DFT results

The band of the rock of CH2 bonded to C and N (mixed with the rock of CH3 bonded to C; one mode per cell) at the reacting site before the step (O)2Hf(NEtMe)2* + H2O → (O)2Hf(NEtMe)(OH)* + HNEtMe (earlier: Hf(NEtMe)4 binds at O-H and loses NEtMe as HNEtMe, then the grafted group loses NEtMe as HNEtMe to another O-H) on amorphous SiO2 surface carrying 4.1 × 10¹⁴ OH/cm² (1.5 nm² supercell) was studied in DFT (PBEsol) (remark: not checked against measurements; one small patch, and a learned potential made the glass), where its infrared intensity (per cell, field normal to the surface) equals 0.5 km/mol.